Simulation summary

Task: estimate the GGA-PBEsol result for HfMoSi6Ta (space group P2) (+3.6% biaxial strain in the (100) plane).
Answer: electronic DOS in a window of about ±0.2 eV centered on the Fermi energy 0.327 states/eV per atom, total energy per atom referenced to zero strain 48.58 meV per atom and mean biaxial stress (tension positive) 13.84 GPa

Task: estimate the PBE+U result for NbFeBa<sub>2</sub>O<sub>6</sub> (space group P4/mmm) (remark: not the ground state).
Answer: electronic DOS in a window of about ±0.2 eV centered on the Fermi energy 0.042 states/eV per atom, spin polarisation of the electronic states near the Fermi level 46.05 % and largest local magnetic moment (spin contribution) 4.196 Bohr magnetons

Task: estimate the GGA-PBEsol result for alpha-Ti (space group P6<sub>3</sub>/mmc).
Answer: electronic DOS in a window of about ±0.2 eV centered on the Fermi energy 1.067 states/eV per atom, average electron speed at the Fermi level 2.747 10⁵ m/s, isotropic shear modulus μ (Hill approximation) 45.21 GPa, VRH Young's modulus 120.5 GPa, elastic stiffness constant C<sub>11</sub> 180.4 GPa and elastic stiffness constant C<sub>12</sub> 93.32 GPa
When it is measured, the shear modulus is 45.6 GPa (α), the Young's modulus is 110 GPa (annealed), the C11 is 162.4 GPa (α, hexagonal close-packed, single crystal, 298 K, adiabatic) and the C12 is 92 GPa (hcp, single crystal, 298 K).

Task: estimate the r²SCAN result for rock-salt GaAs (space group Fm-3m).
Answer: electronic DOS in a window of about ±0.2 eV centered on the Fermi energy 0.529 states/eV per atom and average electron speed at the Fermi level 9.401 10⁵ m/s